Calculations on monoclinic HfTa₅C₆ (No. 12) with r2SCAN yield a C11 of 612 GPa, a C12 of 165 GPa, a C13 of 195 GPa, a C22 of 616 GPa, a C23 of 194 GPa and a C33 of 584 GPa. Calculations on triclinic La₄Co₃MnO₁₂ (No. 2) with r2SCAN+U yield a C24 of 10.4 GPa, a C25 of 1.4 GPa, a C26 of -0.4 GPa, a C34 of 4.7 GPa, a C35 of -1.7 GPa and a C36 of 0.4 GPa. Calculations on monoclinic LaAgC (No. 12) with r2SCAN yield a C46 of 9.8 GPa. With r2SCAN, we obtain for Ca2ZrTiAs4 (P2/m) a C44 of 62.9 GPa, a C55 of 62.2 GPa, a C66 of 49.9 GPa, a C15 of -20.7 GPa, a C25 of 20.9 GPa and a C35 of 0.1 GPa. Calculations on orthorhombic Rh₂B (No. 58) with r2SCAN yield a C11 of 325 GPa, a C12 of 206 GPa, a C13 of 237 GPa, a C22 of 387 GPa, a C23 of 195 GPa and a C33 of 303 GPa. With r2SCAN, we obtain for Zr3NiRh2Ga3 (P-62m) a C11 of 246 GPa, a C12 of 102 GPa, a C13 of 139 GPa, a C33 of 188 GPa and a C44 of 84.2 GPa. With r2SCAN+rVV10, we obtain for rhombohedral CrTi₃S₈ (No. 166) a C11 of 126 GPa, a C12 of 26.9 GPa, a C13 of 22.4 GPa, a C33 of 31.3 GPa, a C44 of 4.4 GPa and a C14 of 0.6 GPa. Calculations on monoclinic C₇H₁₈N₂O₆ (No. 4) with r2SCAN+rVV10 yield a C46 of -0.4 GPa.